GaN, mercury atom occupying a gallium lattice site, charge state -1
functional: r2SCAN
Hg self-force constant along the softest principal axis: 9.5 eV/Å²
on-site force constant of Hg along the intermediate principal axis: 9.5 eV/Å²
on-site force constant of Hg along the stiffest direction: 11.0 eV/Å²